Simulation summary

Ge4SSe3 (space group P-1, triclinic), interstitial Mo, chemically ordered alloy, elemental reservoirs (Δμ_i = 0 for all species)
functional: r2SCAN+rVV10 with HSE06 band edges
remark: a lower state may be missing; not checked against measurements
ΔH_f (E_F = E_VBM + E_g/2): 2.31 eV
energetically most favorable charge state, Fermi level halfway between VBM and CBM: 0.00 e

α-niobium(IV) oxide, interstitial Na, chemical potentials referenced to the elemental phases
functional: rev-vdW-DF2 with HSE06 band edges
remark: a lower state may be missing; not checked against measurements
ΔH_f (E_F = E_VBM + E_g/2): 0.91 eV
energetically most favorable charge state, Fermi level halfway between VBM and CBM: 1 e